{"formula": "S diffusion along the coincidence interface of Cu(001) with TiN(001)", "case": "coincidence-site match of 13:9 surface cells, θ = 33.7°, TiN strain 1.5%, 1.5%", "xc": "GGA-PBEsol", "remark": "the same calculation in r2SCAN missed its lab check; an idealized interface", "migration barrier of the pair of substitutional S and a vacancy on Cu sites (along [110]) [eV]": 1.17, "migration barrier of the pair of substitutional S and a vacancy on Cu sites (along [-110]) [eV]": 1.17, "migration barrier of the S interstitial or interstitialcy (along [110]) [eV]": 1.39, "migration barrier of the S interstitial or interstitialcy (along [-110]) [eV]": 1.39}